First-principles data

In3Se2S, sheet by DFT-r2SCAN => length of lattice vector a 3.985 Å, unit cell dimension b 20.69 Å, mean nearest-neighbour distance 2.600 Å, height difference Δz between the highest and lowest atoms 5.400 Å
HfNTi (Cmmm, No. 65), ε_biax = +3% in the (001) plane by DFT-PBEsol => length of lattice vector a 7.159 Å, unit cell dimension b 7.713 Å, cell length c 3.079 Å, mass density 9.390 g/cm^3, mean nearest-neighbour distance 2.144 Å, d_min(Hf–first shell) 2.216 Å